Calculated properties

compound & space group & system & theory & remark & result & expt. \\
\hline
ThDy intermetallic & Pm-3m & - & SevenNet-0 (machine-learned potential) & not the ground state & single-crystal elastic constant C11 33.53 GPa; single-crystal elastic constant C12 49.90 GPa; single-crystal elastic constant C44 9.43 GPa & - \\
α-Cr & - & - & rev-vdW-DF2 & doubtful & single-crystal elastic constant C44 85.74 GPa; Poisson's ratio (Voigt–Reuss–Hill average) 0.316; isotropic aggregate VP 7.468 km/s; transverse wave speed cT in a polycrystalline solid 3.874 km/s; Debye temperature from elastic wave velocities 576.7 K & C44 100.7 GPa (bcc, 300 K), Poisson's ratio 0.21 (bcc), longitudinal speed of sound 6850 m/s (A2 (bcc), 323 K), transverse speed of sound 4.076 km/s (cubic, 0 K), Debye temperature 630 K (calorimetric, low-temperature limit) \\
ordered Si0.5Ge0.5 & R3m & ε_biax = +1.6% in the (0001) plane & PBEsol & - & strain energy per atom 6.347 meV atom⁻¹; mean biaxial stress (tension positive) 2.901 GPa & - \\
SnGe2SiO8 & P-1 & ε_biax = +2% in the (001) plane & CHGNet 0.3.0 (machine-learned potential) & - & strain energy per atom 7.319 meV atom⁻¹; mean biaxial stress (tension positive) 5.672 GPa & - \\
GaSiGe2 & P2 & - & LDA & - & cell volume per atom 17.0 Å³/atom & - \\
Mg3PAs & Cmme & - & r²SCAN & - & mh* (harmonic average over directions) 0.540 m₀ & - \\
Ge3C & C2/m & -1% biaxial strain in the (010) plane & r²SCAN & - & unit-cell parameter a 7.246 Å; cell length b 7.374 Å; unit-cell edge length c 6.077 Å; theoretical density 5.766 g/cc; mean NN distance 1.926 Å; minimum distance from Ge to its nearest neighbors 2.023 Å & - \\
SiC & P63/mmc & - & PBE & doubtful: it includes the strain energy of another functional's geometry & formation energy 0.52 eV/atom & SiC (phase not stated): formation enthalpy -65.3 kJ/mol (298 K) \\
VOF3 & Pnc2 & ε_biax = +1.5% in the (100) plane & PBE+D3(BJ) & doubtful & electron effective mass m* 5.57 m₀ & - \\
NaBiTi2O6 (sodium bismuth titanium oxide) & R3 & uniaxial strain ε = +1.6% along [0001] & r²SCAN & - & cell volume per atom 11.9 Å³/atom & - \\
SnZn2O3 (tin zinc oxide) & Immm & - & PBEsol & - & cell volume per atom 11.9 Å³/atom & - \\
GaS (gallium sulfide) & - & sheet, uniaxial Δa/a0 = +1.6% at fixed transverse dimensions, with a the shortest lattice vector & HSE06@PBE & - & calculated minimum direct band gap 3.454 eV & - \\